Simulation summary

trigonal ScInCrWO$_{8}$ in No. 156 | vdW-DF-cx (remark: doubtful: it includes the strain energy of another functional's geometry) | enthalpy of mixing ΔH$_{mix}$ from the P$\bar{3}$m1 end members ScInW$_{2}$O$_{8}$ and ScInCr$_{2}$O$_{8}$ 8.913 meV/atom